First-principles data

strontium- and germanium-codoped wurtzite AlN, with 25% and 25% of cation sites occupied, respectively, stress-free, one quasi-random Al24Sr12Ge12N48 cell by r2SCAN+rVV10 -> longitudinal wave velocity along the c axis at constant electric displacement 7.60 km s⁻¹